First-principles data

| Compound | Case | Functional | Remark | Adsorption energy before reaction (negative if bound) [eV] | Reaction energy (from the separated reactants to the separated products) [eV] | Reaction energy (from the separated reactants to the separated products, at the best site found) [eV] | Reaction energy (from the separated reactants to the adsorbed products, before desorption) [eV] | Desorption energy of the gaseous product [eV] |
|---|---|---|---|---|---|---|---|---|
| α-cristobalite SiO₂(101) surface with 4.9 NH₂ groups per nm² | etch step (*O)3Si(NH2) + HF(g) → (*O)3SiF + NH3(g) (HF replacing NH2), 1.63 nm² cell | RPBE//r²SCAN+rVV10 | not checked against measurements; the surface is metastable, as it has a lower form | -0.47 | -0.78 | -0.91 | -0.89 | 0.11 |